Pb2ZnO2Cl2 [C2/m] by rev-vdW-DF2 → electron band mass 0.47 m₀
Ca2Sr2Sb2Se [I4/mmm, #139], in the unit cell of Ba2Ca2Sb2Se by GLLB-SC → electron band mass 0.16 m₀